When Pd₂RhFe₅ in I4/mmm is calculated with DFT-r2SCAN, the magnetic moment per atom is 2.1 μB/atom.
When U₂PN₂ in I4/mmm is calculated with DFT-PBEsol, the magnetic moment per atom is 0.5 μB/atom.
We ran DFT (LDA) on ReMnB₈ in P2/m (same cell size and shape as MnFeB₈) and found that its magnetic moment per atom is 0.0 μB/atom.
We ran DFT-r2SCAN on Pd₅VTe in P4/mmm (uniaxially strained by +1.5% along [001]) and found that its magnetic moment per atom is 0.0 μB/atom.
We ran mTASK on TiMnTe8 in P422 and found that its magnetic moment per atom is 0.4 μB/atom.
We ran DFT-HSE06 on CoCuCl₃I in P1 and found that its magnetic moment per atom is 0.7 μB/atom.
We ran rVV10 on V₂FeTeS₅ in Cm and found that its magnetic moment per atom is 0.2 μB/atom.
We ran TM on CrAu5 in Cmmm (-2.4% uniaxial strain along [010]) and found that its magnetic moment per atom is 0.7 μB/atom.